Computed values

Ir2PdSn3Y3 (space group #189) was studied in r2SCAN, where its yttrium 4d occupation number per atom equals 2.1, its normalized first moment of the occupied Y 4d projected density of states about EF equals -2.63 eV, its iridium 5d occupation number per atom equals 8.2, its normalized first moment of the occupied Ir 5d projected density of states about EF equals -2.41 eV, its palladium 4d occupation number per atom equals 9.3 and its normalized first moment of the occupied Pd 4d projected density of states about EF equals -3.81 eV. C4H10Cl4HfSe2 (space group P21) was studied in r²SCAN+rVV10, where its hafnium 5d occupation number per atom equals 2.5, its carbon 2p occupation number per atom equals 3.4, its hydrogen 1s occupation number per atom equals 0.7, its band center ε_1s − E_VBM of occupied H states equals -5.21 eV, its selenium 4p occupation number per atom equals 4.0 and its chlorine 3p occupation number per atom equals 5.4. Ni9GaSn2 (space group P4/mmm) was studied in r2SCAN, where its tin 5s occupation number per atom equals 1.5, its normalized first moment of the occupied Sn 5s projected density of states about EF equals -8.50 eV, its tin 5p occupation number per atom equals 2.9 and its normalized first moment of the occupied Sn 5p projected density of states about EF equals -4.55 eV. C2Se2TiZr3 (space group #156) was studied in r2SCAN, where its selenium 4p occupation number per atom equals 4.6 and its normalized first moment of the occupied Se 4p projected density of states about EF equals -4.65 eV.